First-principles data

r²SCAN+rVV10 gives a shorted capacitor of wurtzite Al0.75Sc0.25N (0001) between Ni(111) electrodes (8 cation planes thick, ordered alloy with zigzag chains of the rarer cation, fcc Ni strained to fit the film, abrupt single-domain model, at the interface that the polarization points toward) (remark: not checked against measurements) an areal density of Sc(film)–Ni(electrode) contacts of 19.5 per nm², a minimum distance between Sc in the film and Ni in the electrode of 2.44 Å, a mean contact distance between the film's scandium and the electrode's nickel atoms of 3.15 Å, an areal density of Al(film)–Ni(electrode) contacts of 22.3 per nm², a minimum distance between Al in the film and Ni in the electrode of 2.46 Å and a mean contact distance between the film's aluminum and the electrode's nickel atoms of 2.65 Å.